Calculated properties

α-cristobalite SiO2(101) with a single-silanol surface concentration of 4.9 × 10¹⁴ cm⁻², reaction O-SiH(NMe2)2* + Me2NNH2 → O-SiH(NMe2)(NHNMe2)* + HNMe2 (co-reactant's ligand exchange; following O-H* + SiH(NMe2)3 → O-SiH(NMe2)2* + HNMe2; the grafted Si is bonded to one O of the surface), 1.63 nm² cell | r2SCAN+rVV10 | new Si-N bond length in the product 1.74 Å | new H-O bond length in the product 1.00 Å
N-adatom 2×2 surface of InN(0001), covered with H, reaction SiH4(g) + H* → SiH3* + H2(g) (exchange with a surface group; the molecule's Si atom gives one of its own H atoms to the leaving group, and takes the surface's) at a surface N adatom, 1.30 nm² cell | r2SCAN+rVV10 | length of the newly formed Si-N bond in the product 1.66 Å | length of the newly formed Si-H bond in the product 1.49 Å
TiN(111) where the next N layer is entirely NH, reaction N-H* + SiCl4 → N-SiCl3* + HCl (first ligand exchange), 0.93 nm² cell | r2SCAN+rVV10 | length of the newly formed Si-N bond in the product 1.67 Å